1. wurtzite gallium nitride (P6₃mc, No. 186), Zn_Ga-B_Ga associate, charge 0, spin 1/2, about C1 symmetry, nucleus: Ga with 4 N at 1.94 to 1.96 Å, 3.5 Å from the atom with the most spin: DFT-HSE06 (remark: the isotropic part lacks core polarization) ⁶⁹Ga principal hyperfine coupling constant (smallest in magnitude) -8.76 MHz, gallium-69 hyperfine parameter along the principal axis of second-strongest coupling -10.0 MHz, largest-magnitude principal value of the ⁶⁹Ga hyperfine tensor -10.3 MHz
2. reaction Ru(Me-amd)2(CO)2* + O* → Ru(CH3NC(CH3)NCH2)(Me-amd)(CO)2* + OH* on Ru(0001) precovered with 7.5 O per nm², 1.59 nm² cell, Me-amd: N,N'-dimethylacetamidinate: rev-vdW-DF2 (remark: this method missed its lab check on clean surfaces' barriers) activation energy relative to the separately adsorbed reactants 1.64 eV
3. zinc-blende aluminum phosphide (F4̄3m, No. 216), point defect La_Al, charge q = 0, n_def = 1×10²⁰ cm⁻³: HSE06 (partly with r2SCAN force constants) + T-matrix and Boltzmann transport (remark: the same calculation in r2SCAN missed its lab check; from a small supercell, whose images affect the defect strongly) phonon thermal conductivity kph at room temperature for a Casimir length of 20 nm 10.8 W/m·K, phonon thermal conductivity kph at room temperature for a Casimir length of 100 nm 20.8 W/m·K, phonon thermal conductivity kph at room temperature for a Casimir length of 1000 nm 29.8 W/m·K
4. GaAlAs2 (P-4m2) with C on 12.5% of the Al sites (1.4×10²¹ cm⁻³), ordered alloy, periodic array of neutral dopants, at the undoped r2SCAN lattice, no spin-orbit coupling: HSE06 on r2SCAN geometries (remark: not checked against measurements) v_doped/v_undoped (conduction band velocity, supercell folding corrected, at the filling level for one electron per dopant) 0.87, spectral weight of the unfolded conduction band at the level corresponding to one electron per dopant 67 %, fraction of conduction-band weight on carbon at the level one electron per dopant would fill to 7.8 %, site-projected conduction-band weight (replaced atom, before doping, at the level reached with one electron per dopant) 1.4 %
5. reactant complex of the gas-phase protolysis WH2Cp2 + CH3C(O)OH → WH2(CH3C(O)O)Cp + CpH, singlet spin state: ωB97X-D3(BJ) W-C bond length (bond that breaks during the reaction) 2.23 Å, tungsten-carbon bond order from Mayer analysis for the bond that the reaction breaks 2.50, H-O bond length (bond that breaks during the reaction) 0.99 Å, hydrogen-oxygen bond order from Mayer analysis for the bond that the reaction breaks 0.89, W–O distance (bond formed in the reaction) 3.70 Å, Mayer bond index of the W-O bond that the reaction creates 0.00
6. monoclinic HfO2 (P21/c), C on O's site next to Ta on Hf's site, in its lowest form at each charge: DFT-HSE06 (remark: not checked against measurements) ΔV_rel (q = -2, EF = EV) 5.3 Å^3, relaxation volume for q = -2, EF at the CBM 5.2 Å^3
7. single W adatom on monolayer h-BN under 3% of biaxial tension: transition-state theory on PBEsol (remark: the same calculation in r2SCAN+rVV10 missed its lab check on barriers; functionals disagree on its spin; the prefactor is assumed, and may be tenfold off; only a scale, as the barrier is under 3 kT) hopping rate per path in the easiest direction at 25 °C 1.2e+12 s⁻¹, hopping rate per path in the easiest direction at 100 °C 2e+12 s⁻¹, hopping rate per path in the easiest direction at 250 °C 4.2e+12 s⁻¹, hopping rate per path in the easiest direction at 400 °C 6.7e+12 s⁻¹
8. Nb (Im-3m), Ga on Nb's site at the 1/2⟨111⟩ 71° mixed dislocation, Burgers vector 1/2⟨111⟩, line along ⟨111⟩, glide plane (110), one defect per 8.5 Å of line: DFT-PBEsol nearest-neighbor distance of Ga at the dislocation core 2.59 Å, Löwdin atomic charge of Ga at the dislocation core -0.77 e, core-centre distance of the minimum-energy site 1.5 Å, excess Voronoi cell volume at its preferred segregation site in the solute-free core -4.1 %
9. decomposition of surface-bound CH₃CH₂I to surface-bound CH₂CH₂I and H on Rh(111) with 6.0 coadsorbed Cl atoms per nm², slab cell with a surface area of 1.01 nm²: RPBE//rev-vdW-DF2 (remark: not checked against measurements) reaction energy relative to isolated adsorbed species, without coadsorbate interactions 1.19 eV
10. clean (111)B surface of InAs with 2×2 reconstruction, reaction Ga(CH3)3(g) → Ga(CH3)2* + CH3* (dissociative adsorption) at two atoms of one trimer (bare As and bare As), in-plane supercell area 1.92 nm²: HSE06-D3(BJ)//r2SCAN+rVV10 (remark: not checked against measurements) E_ads before reaction (negative = bound) -0.81 eV, E(product, best site found) − E(separated reactants) -1.40 eV
11. arsenic-doped β-Ga₂O₃ (C2/m) at a doping level of 6.3×10²⁰ cm⁻³ (1.67% of the gallium sites), periodically repeated neutral dopants, site with 6 O neighbors and point symmetry m, r2SCAN lattice constants of the pristine host, no SOC: TASK on r2SCAN geometries (remark: not checked against measurements; another form is close in energy, and other methods may prefer it) calculated As s gap-level centroid, E − E_VBM 1.81 eV, calculated low-energy edge of the As s gap level, E − EV 1.77 eV, calculated energy of the top of the As s gap level above Ev 1.82 eV, filling of the As s level in the gap 100 %, As s gap level, fraction on As 29 %
12. SiH₃CH₃* → CH₃* + SiH₃* on the (111) face of NiSi, Ni/Si-terminated, with 6.9 Cl nm⁻² preadsorbed, slab cell with a surface area of 1.16 nm²: optB88-vdW//rev-vdW-DF2 (remark: not checked against measurements; the layer rearranges into a higher form than its reference, and a lower one may exist) reaction energy relative to isolated adsorbed species, without coadsorbate interactions 0.03 eV
13. an SnS-type monolayer of Si2SSe (Si and S above, Si and Se below), in a form with the polar displacement along the diagonal, on its own relaxed lattice: DFT-r2SCAN (remark: not checked against measurements; the gap closes away from the polar form, so it's sensitive to the k-mesh; the gap closes, so it's sensitive to the k-mesh) energy relative to the polar phase 317.73 meV per 4-atom cell
14. MgO (Fm-3m), Pt migration by the interstitial mechanism, path: the lowest for long-range travel, charge +2: DFT-r2SCAN (remark: not checked against measurements) migration energy ΔEm 0.80 eV, migration volume (positive if pressure raises the barrier) -0.9 Å^3, strain derivative of the migration barrier for biaxial strain in the (001) plane (tensile positive), minimum over orientations -59 meV/%, highest slope of migration energy vs. tensile biaxial strain in the (001) plane among hop orientations 84 meV/%, minimum strain derivative of the migration barrier over orientations, uniaxial stress along [110] (tensile strain positive) -32 meV/%, maximum strain derivative of the migration barrier over orientations, uniaxial stress along [110] (tensile strain positive) 108 meV/%
15. gas-phase protolysis Sc(acac)3 + HI → Sc(acac)2I + Hacac, Hacac: acetylacetone (enol), acac: acetylacetonate: ωB97X-D3(BJ) Sc-I distance (new bond, first product) 2.68 Å, Mayer bond index for the Sc-I bond formed in the first product 0.93, Hirshfeld stockholder charge on the first product's scandium atom 0.50 e, length of the newly formed H–O bond in the second product 1.01 Å, Mayer bond order (MBO) of the newly formed H–O bond in the second product 0.86
16. baddeleyite (zirconia), point defect Mo_Zr, charge -1, spin 3/2, about C1 symmetry, nucleus: Zr with 7 O at 2.06 to 2.27 Å, 3.18 Å from the atom with the most spin: DFT-HSE06 (remark: not checked against measurements) CQ(⁹¹Zr) -22.0 MHz, EFG asymmetry (Vxx − Vyy)/Vzz 0.06
17. La/Ta co-substituted Pca2₁ ZrO₂ (La on 6.25% of cation sites, Ta on 6.25% of cation sites), (001)-oriented film at 0% epitaxial strain, biaxial, one Zr₂₈La₂Ta₂O₆₄ special quasirandom structure, uniform switching through the t-phase: HSE06 on r2SCAN+rVV10 geometries calculated energy gap (at the transition state) 5.44 eV
18. otherwise H-terminated diamond (111) surface, reaction PH3(g) → PH2* + H* (dissociative adsorption) at two neighbouring top atoms (bare C and bare C), in-plane supercell area 0.88 nm²: transition-state theory on rev-vdW-DF2//r2SCAN+rVV10 (remark: r2SCAN+rVV10 missed its lab check on barriers; a spin crossing wasn't calculated; a structure isn't fully relaxed; its electronic state is in doubt) common logarithm of the barrier-crossing frequency per free site, in s⁻¹, from the gas at 1 Torr and 700 °C 4.6, common logarithm of the barrier-crossing frequency per free site, in s⁻¹, from the gas at 1 Torr and 900 °C 4.5, common logarithm of the barrier-crossing frequency per free site, in s⁻¹, from the gas at 1 Torr and 1100 °C 4.4
19. single Ar atom inserted into amorphous Ti₃₇Al₂₇C₃₆, in one cell, at the highest saddle of the easiest endless path, with nearby atoms Ti 2.30, C 2.48, Al 2.56, Ti 2.63 Å away, without zero-point energy: PBEsol on rescaled r2SCAN geometries (remark: not checked against measurements; a site's energy may be too low, if the glass itself settled; a saddle's energy may be too low, if the glass itself settled; a most stable site has a host atom moved to another place, and a lower one may have been missed; an unconverged hop may be higher; for H in metallic glasses such barriers are mostly above the measured ones; a learned potential made the glass) activation barrier for diffusion 3.11 eV
20. amorphous Ga-Zn-O with Ga:Zn = 1:2, O atom (bonded to 1 Ga and 3 Zn; 3.64 Å from the defect) at an O vacancy (charge 0; the missing O was bonded to 1 Ga and 3 Zn; nearest metals Zn at 1.4 Å, Zn at 1.8 Å, Zn at 1.8 Å, Ga at 3.2 Å and Zn at 3.2 Å): LAK on r2SCAN geometries (remark: such values missed their lab check; a learned potential made the glass; includes a lasting rearrangement of the glass; the sign means little, as η is near 1) NQCC C_Q for ¹⁷O -2.46 MHz
21. dissociation of adsorbed Si₃H₈ into SiH₃SiHSiH₃* and H* on Si-terminated NiSi₂(111) bearing 5.2 CH₂CHCH₂ per nm², slab cell with a surface area of 1.15 nm²: RPBE//rev-vdW-DF2 (remark: not checked against measurements; the surface itself rearranges; the layer has a lower arrangement that the search missed; the search may have missed a lower arrangement of the layer) reaction energy relative to isolated adsorbed species, without coadsorbate interactions 1.40 eV
22. zinc-blende ZnSe (F-43m), Fe on Zn's site, in its lowest form at each charge: DFT-HSE06 (remark: not checked against measurements) relaxation volume of the defect with charge 0 1.8 Å^3, formation energy sensitivity to equibiaxial tensile strain in the (001) plane for the defect with charge 0, ∂E_form/∂ε -6 meV/%, ∂E_form/∂ε for [110] uniaxial loading with free lateral relaxation, tensile strain positive, charge 0 -3 meV/%
23. reaction Ni(tmeda)Cl2* → Ni(CH3N(CH2)CH2CH2N(CH3)CH3)Cl2* + H* on Al/Ni-terminated NiAl(110) precovered with 5.5 C2H5 per nm², 1.64 nm² cell, tmeda: tetramethylethylenediamine: rev-vdW-DF2 (remark: this method missed its lab check on clean surfaces' barriers; the layer has a lower arrangement that the search missed; the search may have missed a lower arrangement of the layer; the barrier may be too low, as DFT didn't follow the whole path) intrinsic activation energy of the surface step, from the adsorbed reactant 1.72 eV, Ea,app (from the gas-phase reactant) 0.74 eV, transition-state destabilisation relative to the clean surface, both energies referenced to the gas (positive = less stable) 1.01 eV
24. C-type yttrium oxide, point defect Co_Y, charge -2, spin 1, on the Y site with 6 O at a mean 2.28 Å, about C1 symmetry, nucleus: O with 3 Y at 2.16 to 2.23 Å, 2.86 Å from the atom with the most spin: r2SCAN on HSE06 geometries (remark: in a test radical the isotropic part was over 25% off the all-electron value) isotropic ¹⁷O HFCC -5.22 MHz, ¹⁷O dipolar hyperfine coupling T (A∥ = a_iso + 2T) -1.79 MHz
25. zinc-blende indium phosphide (F4̄3m, No. 216), P_In-Cd_In associate, charge -1, C1 symmetry, local vibrational mode: the 8th highest of 10, mostly of atoms other than the defect's P, in a phonon gap: DFT-r2SCAN fractional contribution to the mode kinetic energy from one P neighbor 2.23 Å from the defect's P 0.67, fractional contribution to the mode kinetic energy from one P neighbor 2.26 Å from the defect's P 0.09, fractional contribution to the mode kinetic energy from one P neighbor 2.28 Å from the defect's P 0.06, fraction of the mode's kinetic energy on a nearby Cd atom 0.02
26. Ce-doped MgZnO₂ (Pmc2₁), 6.25% Ce_Zn, 1.3×10²¹ cm⁻³, neutral dopants arranged periodically in an ordered alloy, fixed undoped r2SCAN cell, without spin-orbit interaction: TASK on r2SCAN geometries (remark: not checked against measurements; one dopant per cell can't show mixed charge states) free-electron density normalized to the dopant density (n/N_dop) 1
27. hydrogen-terminated silicon (111) surface (one H per topmost atom) after uptake of 1.7 HF per square nanometer, recoil ejection of Si(SiH)F2 from the surface, T = 0 K, supercell area 1.15 nm², outward normal recoil of the whole Si(SiH)F₂ species, with its Si atom 2.98 Å deeper than the topmost atom and 3 Si–Si bonds to the surface: r2SCAN molecular dynamics (remark: this method missed its lab check on differences between elements' cohesive energies; a weaker kick already tears the group apart; the threshold for a recoil of one of its atoms alone could be quite different) critical recoil energy for the Si to be ejected as SiF₂(SiH) 24.3 eV, threshold recoil energy divided by the unrelaxed removal energy 3.41
28. the gas-phase protolysis Ga(CH3)3 + PH3 → Ga(CH3)2(PH2) + CH4: ωB97X-D3(BJ) ΔrS(298 K, 1 bar) 0.8 J/(mol K), ΔZPVE from reactants to products 7.3 kJ/mol
29. HfSiO₄ (hafnium silicate) (I4₁/amd, No. 141), Hᵢ-v_O associate, charge -1, atom: Hf with 1 H at 1.92 Å and 7 O at 2.15 to 2.53 Å, 1.8 Å from the defect: PBEsol ΔSCF on r2SCAN geometries (remark: such values missed their lab check, which had only other elements; the frozen core may make Hf's shifts 10 to 20% too large) Hf 4f core-level binding energy shift from the defect-free crystal -1.04 eV
30. gas-phase oxidative addition Ru(Me-amd)2(CO) + CH4 → RuH(Me-amd)2(CH3)(CO), Me-amd: N,N'-dimethylacetamidinate: ωB97M-V//ωB97X-D3(BJ) (remark: this method missed its lab check on transition metals' reaction enthalpies; a species has a lower, rearranged form; the path may end in a higher isomer of the product) ΔrH(298 K) 80.7 kJ/mol, molar Gibbs energy change on reaction at 100 °C and a pressure of 1 bar 134.4 kJ/mol, molar Gibbs energy change on reaction at 200 °C and a pressure of 1 bar 148.2 kJ/mol, molar Gibbs energy change on reaction at 300 °C and a pressure of 1 bar 161.7 kJ/mol, molar Gibbs energy change on reaction at 400 °C and a pressure of 1 bar 174.8 kJ/mol
31. fluorinated (111) surface of cubic bixbyite In₂O₃, 3.4 F atoms/nm², reaction In(dmae)2* + F* → In vacancy + InF(dmae)2(g) (dmae = 2-dimethylaminoethoxide) at a top In atom (originally bonded to 3 O and 3 F), 1.78 nm² slab cell: rev-vdW-DF2//r2SCAN+rVV10 (remark: not checked against measurements; a state may be metastable; crowded by its periodic images) E_des of the etch product 5.02 eV
32. (101) surface of α-cristobalite SiO₂ with 4.9 Q³ silanols/nm², band of the Mo-O stretch of OH bonded to Mo (mixed with the torsion of OH bonded to Mo; 2 modes per cell) at the reacting site after the step O-MoOCl3* + H2O → O-MoOCl2(OH)* + HCl (earlier: MoOCl4 binds at O-H and loses Cl as HCl), 1.6 nm² per periodic cell: rev-vdW-DF2 (remark: not checked against measurements; the product may have lower forms; less sure, as it couples to atoms that were held) absolute IR intensity A per cell (E-field perpendicular to the surface) 9.7 km/mol